Ba2TiNbTe6 in P-3m1, No. 164 by SevenNet-0 (machine-learned potential) → formation energy -1.05 eV per atom
alpha-PbO2-type magnesium hydride, under biaxial strain of -2% in the (001) plane by TPSS → hole mass (harmonic mean over directions) 1.504 m_e